Computed values

Ga$_{2}$ZrHf in C2, (100)-plane biaxial strain: -1.5%; r²SCAN; largest Hf–ligand distance in the first coordination shell: 2.984 Å; strain perpendicular to the (100) plane: 0.749 %